a-InGaZnO4 at a low density of 5.53 g/cm³, In atom (bonded to 5 O and 1 H; to 5 O without the defect; 2.04 Å from the defect) at interstitial H (charge -1; as H on metal; nearest metals In at 1.8 Å, In at 2.0 Å, In at 3.3 Å, Zn at 3.4 Å and Ga at 3.4 Å) by HSE06 on r2SCAN geometries (remark: such values missed their lab check, which had only other elements; a learned potential made the glass; usually not the lowest form at this charge) -> C_Q (e²qQ/h) of ¹¹⁵In 173 MHz
amorphous In-Ga oxide (In:Ga = 1:1), In atom (bonded to 5 O and 1 H; to 6 O without the defect; 1.95 Å from the defect) at an O vacancy holding two H (charge +2; as one H on metal and a hydroxyl; the missing O was bonded to 1 In and 2 Ga; nearest metals In at 2.0 Å, Ga at 2.2 Å, Ga at 2.2 Å, Ga at 3.2 Å and In at 3.3 Å) by HSE06 on r2SCAN geometries (remark: such values missed their lab check, which had only other elements; a learned potential made the glass; the structure isn't a minimum in HSE06) -> C_Q (e²qQ/h) of ¹¹⁵In 144 MHz
amorphous 4:2:3 indium-gallium-zinc oxide, In atom (bonded to 6 O at 2.08 to 2.37 Å), undefected host, quenched structure no. 3 by r2SCAN (remark: such values missed their lab check, which had only other elements; a learned potential made the glass) -> C_Q (e²qQ/h) of ¹¹⁵In -178 MHz, asymmetry parameter of the nuclear quadrupole interaction 0.34
In2O3 in the amorphous phase, In atom (bonded to 5 O at 2.02 to 2.21 Å), undefected host, quenched structure no. 1 by r2SCAN (remark: such values missed their lab check, which had only other elements; a learned potential made the glass) -> C_Q (e²qQ/h) of ¹¹⁵In 200 MHz, asymmetry parameter of the nuclear quadrupole interaction 0.74
amorphous 2:1:1 indium-gallium-zinc oxide, In atom (bonded to 5 O and 1 H; to 6 O without the defect; 2.07 Å from the defect) at an O vacancy holding one H (charge +1; as H on metal; the missing O was bonded to 2 In and 1 Ga; nearest metals In at 2.1 Å, In at 2.1 Å, Ga at 2.8 Å, Zn at 3.7 Å and Ga at 3.9 Å) by HSE06 on r2SCAN geometries (remark: such values missed their lab check, which had only other elements; a learned potential made the glass; includes a lasting rearrangement of the glass) -> C_Q (e²qQ/h) of ¹¹⁵In 184 MHz
amorphous oxide of In and Ga in the atomic ratio 3:1, In atom (with a share of the trapped electrons; neighbours O at 2.12, 2.13, 2.27, 2.48 and 2.52 Å; nearest metal In at 2.98 Å; 3.8 Å from the defect) at interstitial H (charge -1; as a hydroxyl; nearest metals In at 2.6 Å, In at 2.8 Å, In at 2.8 Å, In at 2.9 Å and Ga at 3.0 Å) by HSE06 on r2SCAN geometries (remark: such values missed their lab check, which had only other elements; a learned potential made the glass; the structure isn't a minimum in HSE06; it may ionize in a larger cell; metals trap two of the electrons, and in HSE06 such forms are almost never as stable as charge +1; includes a lasting rearrangement of the glass; the sign means little, as η is near 1) -> C_Q (e²qQ/h) of ¹¹⁵In 240 MHz, asymmetry parameter of the nuclear quadrupole interaction 0.88
amorphous 10:1:1 indium-gallium-zinc oxide, In atom (bonded to 5 O; 2.83 Å from the defect) at an O vacancy holding one H (charge -1; as H on metal; the missing O was bonded to 2 In and 1 Ga; nearest metals Ga at 2.0 Å, In at 2.7 Å, In at 3.0 Å, In at 3.1 Å and In at 3.4 Å) by LAK on r2SCAN geometries (remark: such values missed their lab check, which had only other elements; a learned potential made the glass; it may ionize in a larger cell; metals trap two of the electrons, and in HSE06 such forms are almost never as stable as charge +1; includes a lasting rearrangement of the glass) -> C_Q (e²qQ/h) of ¹¹⁵In -182 MHz
amorphous 3:1:2 indium-gallium-zinc oxide, In atom (bonded to 5 O and 1 H; to 6 O without the defect; 2.02 Å from the defect) at an O vacancy holding one H (charge +1; as H on metal; the missing O was bonded to 3 In; nearest metals In at 2.0 Å, In at 2.0 Å, In at 2.2 Å, Ga at 3.5 Å and Zn at 3.7 Å) by LAK on r2SCAN geometries (remark: such values missed their lab check, which had only other elements; a learned potential made the glass; the sign means little, as η is near 1) -> C_Q (e²qQ/h) of ¹¹⁵In 114 MHz
amorphous 3:1:1 indium-gallium-zinc oxide, In atom (bonded to 5 O and 1 H; to 5 O without the defect; 2.12 Å from the defect) at interstitial H (charge -1; as H on metal; nearest metals In at 1.9 Å, In at 2.1 Å, In at 2.9 Å, In at 3.2 Å and In at 3.7 Å) by HSE06 on r2SCAN geometries (remark: such values missed their lab check, which had only other elements; a learned potential made the glass; usually not the lowest form at this charge; includes a lasting rearrangement of the glass) -> C_Q (e²qQ/h) of ¹¹⁵In 153 MHz
amorphous 2:1:2 indium-gallium-zinc oxide, In atom (bonded to 6 O; 2.78 Å from the defect) at interstitial H (charge +1; as a hydroxyl; nearest metals In at 2.5 Å, In at 2.7 Å, In at 2.8 Å, Zn at 2.8 Å and In at 2.9 Å) by LAK on r2SCAN geometries (remark: such values missed their lab check, which had only other elements; a learned potential made the glass; includes a lasting rearrangement of the glass) -> C_Q (e²qQ/h) of ¹¹⁵In 315 MHz
amorphous oxide of In and Zn in the atomic ratio 5:1, In atom (bonded to 6 O; 2.92 Å from the defect) at interstitial H (charge +1; as a hydroxyl; nearest metals Zn at 2.2 Å, In at 2.5 Å, In at 2.5 Å, Zn at 2.7 Å and In at 2.8 Å) by LAK on r2SCAN geometries (remark: such values missed their lab check, which had only other elements; a learned potential made the glass) -> C_Q (e²qQ/h) of ¹¹⁵In 110 MHz
amorphous 5:1:3 indium-gallium-zinc oxide, In atom (bonded to 5 O; 3.89 Å from the defect) at an O vacancy (charge +2; the missing O was bonded to 4 In; nearest metals In at 2.2 Å, In at 2.4 Å, In at 2.4 Å, In at 2.4 Å and Zn at 3.6 Å) by HSE06 on r2SCAN geometries (remark: such values missed their lab check, which had only other elements; a learned potential made the glass; the sign means little, as η is near 1) -> C_Q (e²qQ/h) of ¹¹⁵In 214 MHz
amorphous oxide of In and Zn in the atomic ratio 2:1, In atom (bonded to 6 O; 3.69 Å from the defect) at an O vacancy holding one H (charge -1; as H on metal; the missing O was bonded to 3 In; nearest metals In at 1.5 Å, In at 2.1 Å, In at 2.4 Å, Zn at 2.4 Å and In at 3.6 Å) by HSE06 on r2SCAN geometries (remark: such values missed their lab check, which had only other elements; a learned potential made the glass; it may ionize in a larger cell; metals trap two of the electrons, and in HSE06 such forms are almost never as stable as charge +1; includes a lasting rearrangement of the glass) -> C_Q (e²qQ/h) of ¹¹⁵In 206 MHz